First-principles data

crystal  space group  system  functional  remark  result
cesium hexaiodohafnate  P-3m1  -  r2SCAN  -  electronic part of the relative permittivity at the r²SCAN level 4.10
BeSi3Zr2  P-6m2  -  r2SCAN  -  total magnetic moment per atom 0.0 μB per atom
SrCa2Mg6N6  P-3m1  -  HSE06  -  calculated smallest valence-to-conduction band separation at the same k-point 3.08 eV
yttrium monocarbide  C2/m  -  r2SCAN  -  formation energy from the elements -0.4 eV atom⁻¹
S4SrTa2  Imm2  -  PBEsol, fully quasi-harmonic  -  mean linear thermal expansion coefficient at 300 K (full QHA, PBEsol) 7.4 ppm/°C
NaScTi2N4  R-3m  -  DD-r2SCANH  -  calculated VBM–CBM gap 2.0 eV
BaCuSn2  Cmcm  -  r2SCAN  -  formation energy from the elements -0.5 eV atom⁻¹
AuBa4Ni  Pmc21  wavelength: 633, thickness: 10  PBEsol, for the best-conducting or the mean polarisation  above a zero of ε1 at 4.49 eV that is too damped to count  lowest plasmon energy ħω_p (highest-conductivity or averaged polarization) 7.35 eV
NaHf3P4  R-3m  -  PBEsol  -  phonon contribution to the resistivity at T = 300 K along the best-conducting axis 44.33 μΩ cm; electrical resistivity anisotropy ratio (max/min) 3.89; electron-phonon resistivity at 77 K in the Ziman approximation 9.50 μΩ cm; relative temperature coefficient of the electron-phonon resistivity, d(ln ρ)/dT, at 300 K 0.37 % per K; electron mean free time in the Drude model at 300 K 9.8 fs; DFT-PBEsol intraband plasma frequency 2.91 eV
PTe2Ti2  R-3m  -  PBEsol  -  phonon contribution to the resistivity at T = 300 K along the best-conducting axis 36.56 μΩ cm; electrical resistivity anisotropy ratio (max/min) 1.94; electron-phonon resistivity at 77 K in the Ziman approximation 5.53 μΩ cm; relative temperature coefficient of the electron-phonon resistivity, d(ln ρ)/dT, at 300 K 0.38 % per K; electron mean free time in the Drude model at 300 K 10.2 fs; DFT-PBEsol intraband plasma frequency 3.31 eV
Ba2LaAg5S6  C2/m  -  r2SCAN  -  formation energy from the elements -1.3 eV atom⁻¹
IPdTe  P42/mmc  -  r2SCAN+rVV10  -  mass per unit volume 6.81 g/cc; energy relative to competing phases -36 meV atom⁻¹; cohesive energy of the solid 3.15 eV atom⁻¹; DOS at the Fermi level 0.31 per eV per atom